{"formula": "Zn2Ga3AlO8", "sg": "R-3m", "case": "-1.5% biaxial strain in the (0001) plane", "xc": "DFT-PBEsol", "strain normal to the (0001) plane [%]": 0.998}
{"formula": "TiCrN2", "sg": "P-3m1", "case": "+0.5% biaxial strain in the (0001) plane", "xc": "DFT-PBEsol", "strain normal to the (0001) plane [%]": -0.359}
{"formula": "Ge2As2Te5", "sg": "P-3m1", "case": "-1% biaxial strain in the (0001) plane", "xc": "rev-vdW-DF2", "strain normal to the (0001) plane [%]": 1.206}
{"formula": "Ti4Al2CN", "sg": "P-3m1", "case": "+1.5% biaxial strain in the (0001) plane", "xc": "DFT-PBE", "strain normal to the (0001) plane [%]": -0.921}
{"formula": "Zr2CN", "sg": "R-3m", "case": "(0001) plane strained biaxially by -1.5%", "xc": "DFT-PBEsol", "strain normal to the (0001) plane [%]": 0.962}
{"formula": "Cd2SeTe", "sg": "R3m", "case": "(0001) plane strained biaxially by -2.4%", "xc": "DFT-PBE", "strain normal to the (0001) plane [%]": 1.935}
{"formula": "SnSi7", "sg": "P3m1", "case": "(0001) plane strained biaxially by +2%", "xc": "DFT-PBEsol", "strain normal to the (0001) plane [%]": -0.695}
{"formula": "PbSiC2", "sg": "R3m", "case": "(0001) plane strained biaxially by -1%", "xc": "DFT-PBE", "strain normal to the (0001) plane [%]": 0.331}